* Al5As2Sb3 (Cm), (010) surface, 6.3 Å film: HSE12s calculated band gap Eg 0.60 eV
* tetragonal MgNiSi (#139): HISS average DOS within approximately ±0.4 eV of the Fermi level 0.299 states/eV per atom